a shorted capacitor of polar (Pca21) Hf0.5Zr0.5O2 (001) between Nb-ended NbN(111) electrodes, 8 cation planes thick, ordered alloy, rock-salt NbN strained to fit the film, abrupt single-domain model, polarization counted from cubic fluorite, polarized from bottom to top, with one O moved from the film's outermost layer into the electrode at the bottom interface, one per 79 Å², neutral cell, planes counted from the interface that the polarization points away from by r2SCAN+rVV10 (remark: not checked against measurements; an electrode reconstructed; the defect may be spread over several sites) => defect-induced band-edge shift in cation plane 7 (referenced to E$_{F}$) -0.01 eV, defect-induced band-edge shift in cation plane 8 (referenced to E$_{F}$) -0.01 eV
a shorted capacitor of polar (Pca21) ZrO2 (001) between O-ended IrO2(100) electrodes, 8 cation planes thick, rutile IrO2 strained to fit the film, single domain, polarization counted from cubic fluorite, polarized from bottom to top, with one O moved from the film's outermost layer into the electrode at the top interface, one per 80 Å², neutral cell, planes counted from the interface that the polarization points away from by r2SCAN+rVV10 (remark: not checked against measurements; an electrode reconstructed; the film didn't stay uniform, so its phase and any polarization are only the starting ones) => defect-induced band-edge shift in cation plane 7 (referenced to E$_{F}$) -0.18 eV, defect-induced band-edge shift in cation plane 8 (referenced to E$_{F}$) -0.04 eV